Calculated properties

According to r²SCAN, a (010)-oriented TiMo surface [Pmmn, no. 59] (thickness t = 4.7 Å) has a DOS near E_F (about ±0.2 eV) of 1.031 states/eV per atom.

According to HSE, a (100)-oriented ordered Mg₀.₆Zn₀.₄ surface [Immm, no. 71] (thickness t = 4.4 Å) (remark: doubtful) has a DOS near E_F (about ±0.2 eV) of 0.319 states/eV per atom.

According to LDA, AuAg [Pmma, no. 51] has a DOS near E_F (about ±0.2 eV) of 0.282 states/eV per atom and an average electron speed at the Fermi level of 11.72 10⁵ m/s.

According to MS-PBEl, MgPd₅Al₄ [P4/mmm, no. 123] has a DOS near E_F (about ±0.2 eV) of 0.348 states/eV per atom.

According to r²SCAN, MnP-type RhAs has a DOS near E_F (about ±0.2 eV) of 0.439 states/eV per atom.

At the GGA-PBEsol level, a (10-10)-oriented film of Hf₂AlB₆ (approximately 9 Å in thickness, {11-20}-oriented in the parent hexagonal frame, zirconium in place of the outermost hafnium) (remark: doubtful) shows a DOS near E_F (about ±0.2 eV) of 0.355 states/eV per atom.

According to r²SCAN+rVV10+SOC, a (100)-oriented HfNiSi₃ surface [Cmmm, no. 65] (thickness t = 7.7 Å) has a DOS near E_F (about ±0.2 eV) of 0.355 states/eV per atom.

According to r²SCAN+rVV10, a (11-20)-oriented Ta₃Ru₄Al surface [R-3m, no. 166] (thickness t = 6.6 Å) has a DOS near E_F (about ±0.2 eV) of 0.547 states/eV per atom.

According to HSE, a (10-10)-oriented WRh₃ surface [P6₃/mmc, no. 194] (thickness t = 14.1 Å) has a DOS near E_F (about ±0.2 eV) of 0.579 states/eV per atom.

At the HSE level, a (001) film of Fe3Co4 (about 10 Å thick ({100} on the underlying cubic axes)) shows a DOS near E_F (about ±0.2 eV) of 0.329 states/eV per atom, a spin polarisation in the vicinity of the Fermi level of -33.92 % and a max. atomic spin moment m_s of 3.171 Bohr magnetons.

According to WC, a (11-20)-oriented ScZrN₂ surface [R-3m, no. 166] (thickness t = 9.6 Å) (remark: doubtful) has a DOS near E_F (about ±0.2 eV) of 0.382 states/eV per atom.

At the GGA-PBEsol level, a (110)-oriented LaYAgAl surface [F-43m, no. 216] (thickness t = 5.2 Å) (remark: doubtful) shows a DOS near E_F (about ±0.2 eV) of 1.324 states/eV per atom.